First-principles data

* In2GaN3 (indium gallium nitride) (space group P3m1, no. 156), neutral native In interstitial, supercell of 36 atoms: PBE displacement d_max of the most displaced host atom 1.994 Å
* Ga3Al4As7 (gallium aluminum arsenide) (space group Cm, no. 8), neutral As-site vacancy (site 7 of 7), supercell of 42 atoms: PBE (remark: doubtful) total magnetization of the cell 0.333 Bohr magnetons, max. atomic spin moment m_s 0.025 Bohr magnetons
* SiGe5C6 (space group P31m, no. 157), substitutional B impurity at the C site (site 2 of 3), 1/18 substitution: r2SCAN lattice parameter a 5.550 Å, lattice parameter c 5.291 Å, average distance from the impurity site to the 4 nearest atoms 1.997 Å, ΔV_atom/V_atom 0.988 %
* intermetallic Ni3Al (space group Fm-3m, no. 225): PBE DOS near E_F (about ±0.4 eV) 0.941 states/eV per atom
* LiGe2N3 (1 1 0) (space group Cmc21, no. 36), film 4.8 angstroms in thickness: HSE06+D3(BJ) EA 2.71 eV
* BiSbSTe2 (space group R3m), sheet, 3 layers: PBE+D3(BJ) (remark: doubtful) EA 5.88 eV
* SnSi2O6 (space group C2), In substituting for Sn, 1 in 4: PBEsol total magnetization of the cell 1 Bohr magnetons, max. atomic spin moment m_s 0.113 Bohr magnetons
* HfZr3O8 (hafnium zirconium oxide) (space group I-42m, no. 121), substitutional Bi impurity at the Zr site (site 1 of 2), Bi doping level: 8.33%: PBE lattice parameter a 5.133 Å, lattice parameter c 10.61 Å, average distance from the impurity site to the 4 nearest atoms 2.211 Å, ΔV_atom/V_atom 1.563 %